Simulation summary

Compound, Symmetry, Method, Remark, Dissociative adsorption barrier of gas-phase H2 (r2SCAN) [eV], DFT-r2SCAN transition-state energy for bond cleavage in H2 [eV]
RbMoO3 (211) surface, No. 221, r²SCAN, "on (211), next to O and Rb", 0.86, 0.86